HSE06+D3 gives a two-dimensional crystal of Hf3 Se10 Ti1 Zr1 (space group #8) (1-layer) a nearest-neighbor distance averaged over all atoms of 2.627 angstrom, a geometric thickness (center to center of the outermost atoms) of 3.177 angstrom, a lattice parameter along the a axis of 3.719 angstrom and a cell length b of 32.12 angstrom.
r²SCAN predicts that the (110) surface of PdCuAl2 (space group Fm-3m) (12.7 Å film) has a nearest-neighbor distance averaged over all atoms of 2.561 angstrom, a geometric slab thickness excluding atomic radii of 10.75 angstrom and a minimum nearest-neighbour distance of 2.520 angstrom.